Computed values

crystal & symmetry & system & theory & remark & result \\
\hline
Pd$_{2}$Te$_{3}$ & P$\bar{3}$m1 & neutral interstitial Te, 30-atom cell, Te-rich & PET-OMAD-S (machine-learned potential) & - & formation energy E$_{f}$ 1.48 eV \\
Ba$_{2}$SnBiO$_{6}$ & Fm$\bar{3}$m & Fe atom occupying a Bi lattice site, 1 in 4 & HSE06 hybrid DFT & - & D(E) averaged from about 0.4 eV below to about 0.4 eV above E$_{F}$ 0.068 states/eV per atom; near-E$_{F}$ spin polarization -11.11 %; total spin moment per cell 4.707 Bohr magnetons; maximum spin magnetic moment on a single atom 4.200 Bohr magnetons \\
TaPd$_{8}$ & I4/mmm & (100) surface, 8.2 Å film & BLYP & doubtful: it includes the strain energy of another functional's geometry & surface energy γ 1.25 J/m2 \\
Co$_{2}$Pt & C2/m & (100) surface, 3.9 Å film & PBEsol+DMFT & - & largest persistent d-electron local moment in the paramagnet 1.809 Bohr magnetons; largest instantaneous d-shell magnetic moment 1.965 Bohr magnetons \\
YSc$_{4}$ & I4/mmm & (110) surface, 4.7 Å film & rev-vdW-DF2 & - & D(E) averaged from about 0.2 eV below to about 0.2 eV above E$_{F}$ 3.215 states/eV per atom \\
La$_{2}$MnNiO$_{6}$ & P2$_{1}$/c & neutral interstitial O, 40-atom cell, from the pure elements & r2SCAN meta-GGA & doubtful: the cells may differ in a second way, such as a distortion that only some of them made, so their differences needn't come from the stated change & formation energy E$_{f}$ 2.13 eV \\
Cd$_{4}$SnSe$_{5}$ & C2/m & neutral Se monovacancy (site 3 of 3), 30-atom cell & DFT-LDA & - & D(E) averaged from about 0.4 eV below to about 0.4 eV above E$_{F}$ 0.164 states/eV per atom \\
AgAl & P4/nmm & (100) surface, 4.3 Å film & r2SCAN+D3(BJ)+SOC & - & electron work function 4.28 eV \\
SrPdP & P63/mmc & - & r2SCAN meta-GGA & - & mean atomic volume 22.0 Å3/atom \\
Sb2STe2 & P2/m & - & PET-OMat-S+D3(BJ) (machine-learned potential) & - & mean atomic volume 29.0 Å3/atom \\
Co3Al4 & R-3m & (0001) surface, 19.2 Å film & WC & doubtful: it includes the strain energy of another functional's geometry & surface energy γ 1.83 J/m2 \\
MgHfZn & - & slab cut parallel to the (100) plane, about 8 Å thick, with Ca for the outermost Mg & DFT (PBEsol) & - & electron work function 3.27 eV \\
LaPd$_{3}$Sn & Imma & - & PET-MAD-S 1.6 (machine-learned potential) & - & elastic-constant Debye temperature T$_{D}$ 212.8 K \\
In$_{4}$SbTe$_{3}$ & I4/mmm & (100) surface, 15.3 Å film & HSE06 hybrid DFT & - & electron work function 4.33 eV \\
Cu2InAlTe4 & I-42m & (100) surface, 9.1 Å film & PET-OMAD-S (machine-learned potential) & - & surface energy γ 0.58 J/m2 \\
ilmenite-type CaSnO$_{3}$ & - & Pt atom occupying a Sn lattice site, 1 in 8 & vdW-DF3-opt1 & doubtful: it includes the strain energy of another functional's geometry & substitution energy 3.55 eV \\
Sc$_{3}$Se$_{2}$S & Immm & (100) surface, 7.5 Å film & r2SCAN meta-GGA & - & D(E) averaged from about 0.2 eV below to about 0.2 eV above E$_{F}$ 0.613 states/eV per atom \\
ZrNb$_{3}$CN$_{3}$ & P3m1 & (11$\bar{2}$0) surface, 4.6 Å film & r2SCAN meta-GGA & - & D(E) averaged from about 0.2 eV below to about 0.2 eV above E$_{F}$ 0.579 states/eV per atom \\
Na$_{2}$MgSnSe$_{4}$ & I$\bar{4}$ & - & PET-OMat-S (machine-learned potential) & doubtful: it relaxed to a cell whose proportions differ from the given one's by over 8% & softest optical mode frequency at q = 0 (negative if unstable) 49.65 1/cm \\
SrAlNbO$_{5}$ & C2/c & - & HSE06 hybrid DFT & - & calculated largest energy gap near the Fermi level 4.820 eV; calculated ε(lowest unoccupied) − ε(highest occupied) 4.820 eV \\
ordered Cd$_{0.3}$Hg$_{0.1}$Zn$_{0.6}$S & Pm & - & DFT (PBEsol) & - & mean atomic volume 21.4 Å3/atom \\
K2AcLaS4 & P2/m & neutral Cu interstitial, 32-atom cell, from the pure elements & r2SCAN meta-GGA & - & formation energy E$_{f}$ 2.39 eV \\
PbAl$_{2}$ZrO$_{6}$ & P$\bar{3}$m1 & (10$\bar{1}$0) surface, 9.0 Å film & HSE06 hybrid DFT & - & calculated smallest direct gap 3.669 eV \\
ordered Ga$_{1.5}$Al$_{0.5}$NP & R3m & - & DFT-LDA & - & D(E) averaged from about 0.2 eV below to about 0.2 eV above E$_{F}$ 0.079 states/eV per atom \\